First-principles data

rhombohedral ZnSnF₆(011̄2) with a rhombohedral ZnPdF₆(011̄2) overlayer by r²SCAN+rVV10 => work of separation 1.08 J m⁻², minimum atom–atom distance between film and substrate 1.98 Å, interfacial dipole energy -0.0834 eV
tetragonal SrO₂(001)/tetragonal KrF₂(101) heterojunction by r²SCAN+rVV10 with HSE06 band edges => valence band offset (SrO₂ relative to KrF₂) 1.24 eV, conduction band offset (SrO₂ relative to KrF₂) 1.30 eV
P63mc AlN(10-10) on Pnma CaSc2O4(101) by r²SCAN+rVV10 => work of separation 2.00 J m⁻², minimum atom–atom distance between film and substrate 1.82 Å, interfacial dipole energy 1.34 eV
R-3m HgIn(11-20) on F-43m AlSb(111)B, fit 3 by r²SCAN+rVV10 with HSE06 band edges (remark: this method failed a lab check: a barrier's change between two metals on one substrate) => n-type barrier height 1.21 eV, p-type barrier height 0.339 eV
Be on an amorphous HfO₂ substrate by r²SCAN (remark: a learned potential made the glass; this method failed a lab check: effective work function on HfO₂) => effective metal work function 3.50 eV
tetragonal ZnSiAs₂(100) with a tetragonal Cr₅B₃(101) overlayer, lattice match 2 by r²SCAN+rVV10 => minimum atom–atom distance between film and substrate 2.14 Å, interfacial dipole energy -0.276 eV
CrB-type HfAl (Cmcm), partner: sapphire(0001), face: (0 0 1) by r²SCAN+rVV10 => Wad on sapphire(0001) (r²SCAN+rVV10) 1.60 J m⁻², wetting ratio on sapphire(0001) (r2SCAN+rVV10) 0.38, interfacial energy with sapphire(0001) (r2SCAN+rVV10) 2.64 J m⁻²
Ru₂Si/InAs(110) contact by r²SCAN with HSE06 band edges (remark: this method failed a lab check: a barrier's change between two contacts on one III–V crystal; this method failed a lab check: a barrier's change between two nitrides or other such compounds on Si or Ge) => n-type barrier height -0.640 eV, p-type barrier height 0.889 eV